C₂₀H₁₇NO in P-1
functional: DFT (r2SCAN)
electronic band gap at the r2SCAN level without SOC: 3.18 eV

TlAgI2 in I4/mcm
functional: r2SCAN+rVV10
in-plane (ab) electron effective mass: 0.57 mₑ
electron mass parallel to the c-axis: 0.32 mₑ

CrRhPd₂ in P4/mmm
functional: DFT (r2SCAN)
Cr–Pd nearest-neighbor distance: 2.73 Å
Rh–Pd nearest-neighbor distance: 2.73 Å

Ce₂AsTe₃ in P-4m2
functional: r2SCAN+rVV10
occupied As 4p band center relative to the Fermi level: -2.66 eV
Te 5s electron count per atom (filled states): 1.7
occupied Te 5s band center relative to the Fermi level: -11.16 eV
Te 5p electron count per atom (filled states): 4.3
occupied Te 5p band center relative to the Fermi level: -2.83 eV